First-principles data

Task: estimate the HSE12s result for PtAs [#164].
Answer: electronic DOS in a window of about ±0.4 eV centered on the Fermi energy 0.337 states/eV per atom

Q: What does DFT (LDA) give for Ti₆Sn₂O(111) [#225] (4.8 Å film)?
A: The electronic DOS in a window of about ±0.2 eV centered on the Fermi energy is 1.408 states/eV per atom.